| crystal | space group | theory | energy of mixing from Cu3VSe4 and Cu3VS4 in the P-43m structure [meV/atom] |
|---|---|---|---|
| VCu3Se2S2 | Cmm2 | DFT (PBEsol) | -2.885 |